{"formula": "first transition state of H2O2-mediated W-O bond cleavage in the WO3 cluster model WO2(OH)-OWO2OH in water, keeping the O-O bond of H2O2 intact", "case": "3 further explicit waters, etchant at 1 mol/L, a path on which the metal first binds the new group; at this point: W-O forms", "xc": "B3LYP-D4/C-PCM", "magnitude of the imaginary frequency ν‡ [1/cm]": 96}